Crystal, Symmetry, Case, Functional, Remark, Result
Ta2NbN3, P-62m, +3% uniaxial strain along [0001], PBEsol, -, density of electronic states g(E) within roughly 0.4 eV on either side of the Fermi level 0.120 states/eV per atom; energy relative to the unstrained structure 17.93 meV per atom; stress along the uniaxial loading direction (positive for tension) 16.72 GPa
Hf8N5, P-4m2, +1.2% uniaxial strain along [001], r2SCAN, -, density of electronic states g(E) within roughly 0.4 eV on either side of the Fermi level 0.414 states/eV per atom; stress along the uniaxial loading direction (positive for tension) 3.436 GPa
ordered Hf0.75Ti0.25W2, R3m, -, WC, -, density of electronic states g(E) within roughly 0.4 eV on either side of the Fermi level 0.479 states/eV per atom
W2MoS9, Cmmm, -, GFN1-xTB (tight binding), -, density of electronic states g(E) within roughly 0.4 eV on either side of the Fermi level 0.311 states/eV per atom
vanadium dioxide(B), -, -, r2SCAN, -, density of electronic states g(E) within roughly 0.4 eV on either side of the Fermi level 0.302 states/eV per atom; degree of spin polarisation around E_F 99.98 %; max. atomic spin moment m_s 1.031 μ_B
Au3Cu5Sn8, Pm, -, PBEsol, -, density of electronic states g(E) within roughly 0.4 eV on either side of the Fermi level 0.324 states/eV per atom
FeCu3, P4/mmm, +1.2% biaxial strain in the (001) plane, PBEsol, -, density of electronic states g(E) within roughly 0.4 eV on either side of the Fermi level 1.052 states/eV per atom; max. atomic spin moment m_s 2.698 μ_B; energy relative to the unstrained structure 1.867 meV per atom; average in-plane stress (tensile positive) 1.749 GPa
Sn2ZrMo2S10, P-3m1, -, rVV10, -, density of electronic states g(E) within roughly 0.4 eV on either side of the Fermi level 0.365 states/eV per atom; degree of spin polarisation around E_F -0.91 %; max. atomic spin moment m_s 0.097 μ_B
Ti2NbVO8, Pmmm, -, r2SCAN, -, density of electronic states g(E) within roughly 0.4 eV on either side of the Fermi level 0.310 states/eV per atom; degree of spin polarisation around E_F 65.58 %; max. atomic spin moment m_s 1.483 μ_B
CoNi4Si10, I4/m, +3% shear strain between [001] and [100], PBEsol, -, density of electronic states g(E) within roughly 0.4 eV on either side of the Fermi level 0.237 states/eV per atom; energy relative to the unstrained structure 4.165 meV per atom; shear component of the stress tensor 3.276 GPa
Ru5Si3, Pbam, -, PBEsol, "doubtful: the average over energy may be far from the value at the Fermi level itself, and can even change the other way", density of electronic states g(E) within roughly 0.4 eV on either side of the Fermi level 0.722 states/eV per atom
FeRu, R-3m, -, r2SCAN, not the ground state, density of electronic states g(E) within roughly 0.4 eV on either side of the Fermi level 1.066 states/eV per atom; degree of spin polarisation around E_F -4.71 %; max. atomic spin moment m_s 2.644 μ_B